DFT results

LaLiO2 [P21/c, #14]; r²SCAN; rms displacement at 298 K (Li, a) 0.101 Å; rms displacement at 298 K (Li, b) 0.094 Å; rms displacement at 298 K (Li, c) 0.152 Å; rms displacement at 298 K (La, a) 0.070 Å; rms displacement at 298 K (La, b) 0.068 Å; rms displacement at 298 K (La, c) 0.072 Å
IrSSi [P21/c, #14]; r²SCAN; rms displacement at 298 K (Ir, a) 0.052 Å; rms displacement at 298 K (Ir, b) 0.050 Å; rms displacement at 298 K (Ir, c) 0.052 Å; rms displacement at 298 K (Si, a) 0.062 Å; rms displacement at 298 K (Si, b) 0.059 Å; rms displacement at 298 K (Si, c) 0.059 Å
KC3O5N4H [P-1, #2]; r²SCAN; rms displacement at 298 K (K, a) 0.173 Å; rms displacement at 298 K (K, b) 0.153 Å; rms displacement at 298 K (K, c) 0.175 Å; rms displacement at 298 K (C, a) 0.168 Å; rms displacement at 298 K (C, b) 0.154 Å; rms displacement at 298 K (C, c) 0.168 Å
CaO8SrW2 [I-4m2, #119]; r²SCAN; rms displacement at 298 K (Sr, c) 0.089 Å; rms displacement at 298 K (Sr, perpendicular to c) 0.103 Å; rms displacement at 298 K (Ca, c) 0.102 Å; rms displacement at 298 K (Ca, perpendicular to c) 0.109 Å; rms displacement at 298 K (W, c) 0.087 Å; rms displacement at 298 K (W, perpendicular to c) 0.097 Å
Ca2GaPt2 [C2/c, #15]; r²SCAN; rms displacement at 298 K (Ga, a) 0.091 Å; rms displacement at 298 K (Ga, b) 0.099 Å; rms displacement at 298 K (Ga, c) 0.080 Å
HfS5Y2 [Pnma, #62]; r²SCAN; rms displacement at 298 K (Y, a) 0.084 Å; rms displacement at 298 K (Y, b) 0.077 Å; rms displacement at 298 K (Y, c) 0.081 Å; rms displacement at 298 K (Hf, a) 0.074 Å; rms displacement at 298 K (Hf, b) 0.070 Å; rms displacement at 298 K (Hf, c) 0.071 Å
ordered Hf0.25Zr0.75O2 [P-1, #2]; r²SCAN; rms displacement at 298 K (O, a) 0.071 Å; rms displacement at 298 K (O, b) 0.073 Å; rms displacement at 298 K (O, c) 0.074 Å
InS [P63/mmc, #194]; r2SCAN+rVV10; rms displacement at 298 K (In, c) 0.131 Å; rms displacement at 298 K (In, perpendicular to c) 0.110 Å; rms displacement at 298 K (S, c) 0.127 Å; rms displacement at 298 K (S, perpendicular to c) 0.107 Å